Computed values

formula & case & functional & remark & log10 of the net rate per site in s⁻¹, ignoring competing reactions (150 °C) & log10 of the net rate per site in s⁻¹, ignoring competing reactions (250 °C) & log10 of the net rate per site in s⁻¹, ignoring competing reactions (350 °C) \\
\hline
amorphous SiO2 with 4.1 OH per nm² & reaction [C8H10O2Si]H* + RuO4 → [C8H10O2Si]ORuO2(OH)* at a full inhibitor layer of trimethoxy(phenyl)silane (bound by SiPh(OMe)3 + H* → SiC8H11O2* + CH4O; 2.1 per nm²), less one molecule per cell,, 1.45 nm² cell, gas at 10 Pa & transition-state theory on r²SCAN+rVV10 & not checked against measurements; a lower path may exist; one patch of a glass that a learned potential made; the reference layer relaxed to a lower form; the slab has a lower form; with estimated vibrations & -5.1 & -4.1 & -3.4 \\